First-principles data

HSE06 predicts that PbCO2Cl [C2/m] has a theoretical band-gap energy of 4.3 eV.
PBEsol gives LuIn3GaN5 [R3m] a ΔE_f of -0.4 eV/atom.
r2SCAN gives OsAs4 [C222_1, orthorhombic] (remark: doubtful) a static dielectric constant κ of 27.
AM05 gives SrRhZn [P-6m2] a DOS within ~0.2 eV of E_F of 0.349 states/eV per atom and an avg. Fermi velocity v_F of 6.790 10⁵ m/s.